DFT results

| Compound | System | Method | Remark | s-orbital spin population in the atom's PAW sphere [electrons] | p component of the local spin magnetization in the PAW sphere [electrons] | d component of the site-projected spin magnetisation (PAW sphere) [electrons] |
|---|---|---|---|---|---|---|
| amorphous InGaZnO4 of low density (5.24 g/cm³) | Ga atom (neighbours O at 1.81, 1.84 and 1.92 Å; nearest metal In at 2.99 Å; 1.82 Å from the defect) with the most spin in its sphere at an O vacancy (charge +1; the missing O was bonded to 2 Ga and 1 Zn; nearest metals Ga at 1.8 Å, Ga at 1.8 Å, Zn at 2.2 Å, Ga at 3.2 Å and In at 3.4 Å) | r²SCAN | a learned potential made the glass; this form is never the stable one in HSE06 | 0.064 | 0.076 | 0.015 |
| amorphous oxide with a metal composition of In:Ga:Zn = 1:1:2 | Zn atom (neighbours O at 1.84, 1.91 and 2.01 Å; nearest metal Zn at 2.90 Å; 1.96 Å from the defect) at an O vacancy (charge +1; the missing O was bonded to 2 In and 2 Zn; nearest metals Zn at 2.0 Å, In at 2.1 Å, In at 2.3 Å, Zn at 2.4 Å and In at 3.2 Å) | LAK on r²SCAN geometries | a learned potential made the glass; this form is never the stable one in HSE06 | 0.004 | 0.018 | 0.018 |